Simulation summary

Within r2SCAN meta-GGA, LaYRu2Si2 (space group P4mm) is found to have an average interband ε₂ between 800 and 2500 nm of 25.
Within r2SCAN meta-GGA, ordered Ta0.5Nb0.5Pd2 (space group #47) is found to have an average interband ε₂ between 800 and 2500 nm of 25.
Within r2SCAN meta-GGA, Zr10Ge6C (space group P-31m) is found to have an average interband ε₂ between 800 and 2500 nm of 26.
Within r2SCAN meta-GGA, Ta2NbRu (space group #123) is found to have an average interband ε₂ between 800 and 2500 nm of 46.
NdScSi (space group #139) was studied in r2SCAN meta-GGA, where its average interband ε₂ between 800 and 2500 nm equals 18.
Within r2SCAN meta-GGA, FeCuGe (space group #129) is found to have an average interband ε₂ between 800 and 2500 nm of 27.
Within r2SCAN meta-GGA, MgFeRh (space group #129) is found to have an average interband ε₂ between 800 and 2500 nm of 24.
Ru3IrGa4 (space group #47) was studied in r2SCAN meta-GGA, where its average interband ε₂ between 800 and 2500 nm equals 10.